Simulation summary

Cu8In6Sn6Bi3Sb in Pm, no. 6 was studied in MACE-MPA-0 (machine-learned potential), where its energy of mixing from Cu4In3Sn3Sb2 and Cu4In3Sn3Bi2 in the R3m structure equals -2.166 meV/atom.